Calculated properties

At the DFT-r2SCAN level, W2Co3Rh3 [Pm] (remark: metallic, and in good metals electrons carry most of the heat) shows a bulk modulus divided by modulus of rigidity of 2.06, a speed of longitudinal sound waves of 5.66 km/s, a speed of sound (transverse waves) of 3.07 km/s, a mean sound speed of 3.43 km/s, a Debye temperature of 434 K and a κph,min of 1.2 W/m-K.
At the r2SCAN+rVV10 level, CaBr2·6H2O [P321] shows a bulk modulus divided by modulus of rigidity of 2.23, a speed of longitudinal sound waves of 4.21 km/s, a speed of sound (transverse waves) of 2.23 km/s, a mean sound speed of 2.50 km/s, a Debye temperature of 340 K and a κph,min of 1.0 W/m-K.
According to DFT-r2SCAN, PbGaIO6 [P312] has an atomic volume of 13.9 Å³/atom.
At the DFT-r2SCAN level, Y8MnIn3 [P63mc] shows a density of states at the Fermi level of 0.48 per eV per atom.